Computed values

α-As2Te3 in C2/m, No. 12, (001) plane strained biaxially by -2% by DD-r2SCANH → calculated E_gap 0.5 eV; vs expt.: unstrained As2Te3 (C2/m): band gap 1.0 eV (298 K)
AgCu2Bi in Pmmn by r2SCAN+SOC (remark: doubtful: it includes the strain energy of another functional's geometry) → formation energy from the elements 0.2 eV atom⁻¹
monoclinic RuPSe in P2_1/c, No. 14, external pressure of 6 GPa by PET-MAD-S 1.6 (machine-learned potential) → lowest q = 0 optical phonon frequency ν_opt (minus sign if imaginary) 132.3 cm-1
rhombohedral RbK2LaBr6 in R3, No. 146, (0001) plane strained biaxially by -0.5% by DFT (PBEsol) → static εr 6
Hf3TaC2N2 in P4/mmm by PET-OMat-S (machine-learned potential) → formation energy from the elements -1.3 eV atom⁻¹
rhombohedral GaAl2B2Sb5 in R3m, No. 160, ε_[0001] = -1.5%, uniaxial by vdW-DF2 → lowest q = 0 optical phonon frequency ν_opt (minus sign if imaginary) 36.30 cm-1
monoclinic Rb3BAs2 in C2/c, No. 15, external pressure of 3 GPa by r2SCAN meta-GGA → lowest q = 0 optical phonon frequency ν_opt (minus sign if imaginary) 47.10 cm-1
monoclinic Sr2TaNbO7 in Cm, No. 8, (001) plane strained biaxially by -1.5% by DFT (PBEsol) → static εr 10
orthorhombic BaCa3Te4 in Cmmm, No. 65 by r2SCAN meta-GGA → lowest q = 0 optical phonon frequency ν_opt (minus sign if imaginary) 52.08 cm-1, average electronic part of the relative permittivity 5.796, n_avg (long-wavelength limit, mean over directions) 2.408
tetragonal YTiWIr2 in I-4m2, No. 119 by DFT (PBEsol) → DOS within ~0.2 eV of EF 0.651 states/eV per atom, Hill shear modulus 59.81 GPa, Young's modulus E in the Hill approximation 162.1 GPa, C11 269.3 GPa, C12 135.6 GPa, C13 151.0 GPa
Rb2Sn2PSb in P3m1 by r2SCAN meta-GGA (remark: without LO-TO splitting) → highest-frequency Γ mode without LO–TO splitting 266 cm-1
monoclinic SbNTe in P2_1/c, No. 14 by DFT-LDA (remark: without LO-TO splitting) → highest-frequency Γ mode without LO–TO splitting 2330 cm-1